Simulation summary

| crystal | symmetry | system | theory | result |
|---|---|---|---|---|
| Au2Nb | #191 | Sn-on-Au substitution, 1 in 18 | r2SCAN | electronic DOS in a window of about ±0.4 eV centered on the Fermi energy 0.560 states/eV per atom |
| TaV3Te8 | P-6m2 | neutral V-on-Te antisite (site 2 of 4), 36-atom cell | r2SCAN+D3(BJ) | electronic DOS in a window of about ±0.4 eV centered on the Fermi energy 0.413 states/eV per atom; spin polarization near EF 43.34 %; total magnetic moment per cell 11.85 μ_B; maximum local spin moment 2.652 μ_B |